{"formula": "Be17Os2", "sg": "R-3m, No. 166", "xc": "r²SCAN", "ρ [g/cm³]": 5.66, "energy above the convex hull of competing phases [meV/atom]": 52, "cohesive energy [eV atom⁻¹]": 4.40, "DOS at EF [per eV per atom]": 0.17, "experimental value": "Be17Os2 (phase not stated): density = 5.27 g/cm³ (X-ray density)"}
{"formula": "O4STi", "sg": "Fmm2, No. 42", "xc": "r²SCAN+U+rVV10", "remark": "the magnetic order is undecided", "maximum atomic magnetic moment μ_max [Bohr magnetons]": 0.24, "magnetisation μ0M [T]": 0.00, "Fermi-level spin polarization magnitude [%]": 100, "energy gain of the FM state over the most stable alternative spin configuration [meV per magnetic atom]": 0.0}